{"formula": "AlF4Rb", "sg": "P-62m, No. 189", "xc": "DD-RSH-CAM with spin-orbit coupling", "calculated band gap [eV]": 14.2}